First-principles data

r2SCAN+D4 gives the InGaAsP(11-20) surface (No. 156) (4.1 Å film) an electron affinity of 3.63 eV.

PBE predicts that the (111) surface of Cu2O (Pn-3m) (4.9 Å film) has an electron affinity of 4.41 eV. As measured, Cu2O (cuprite, Pn-3m) has an electron affinity of 3.1 eV (300 K, approximate value).

PBE predicts that the w-AlN(10-10) surface (13.5 Å film) has an electron affinity of 2.98 eV. As measured, AlN (P63mc) has an electron affinity of 1.9 eV.

PBEsol predicts that the MgCdZn2S4(010) surface (No. 8) (5.9 Å film) has an electron affinity of 3.57 eV.

LDA gives the scheelite ThGeO4(001) surface (5.7 Å film) an electron affinity of 3.25 eV.

PBE gives the TaVO5(010) surface (No. 11) (9.3 Å film) an electron affinity of 5.21 eV.

PBE predicts that a (110) film of CaTe (about 9 Å thick, with Cd for the outermost Ca) has an electron affinity of 5.21 eV.

WC predicts that the tetragonal SrHfO3(100) surface (No. 140) (11.4 Å film) has an electron affinity of 2.10 eV.